Computed values

Sc2InAlN4 in Pm, No. 6; DFT (PBEsol); total (electronic + ionic) dielectric constant 13
KTlIn2Cl4 in P2/m; DFT (LDA) (remark: doubtful: it includes the strain energy of another functional's geometry); formation energy -1.2 eV per atom
MgHgZn2Te4 in P-4m2, No. 115; SevenNet-l3i5 (machine-learned potential) (remark: without LO-TO splitting); top zone-centre optical mode 254 cm^-1
chalcopyrite CdGeAs2, uniaxial strain ∥ [110]: +3%, transverse dimensions constant; hybrid DFT (HSE06); calculated Eg (direct) 0.307 eV; strain energy per atom 8.364 meV atom⁻¹; uniaxial stress (tension positive) 3.272 GPa; vs measured: unstrained CdGeAs2 (chalcopyrite, I-42d): band gap = 0.53 eV (298 K)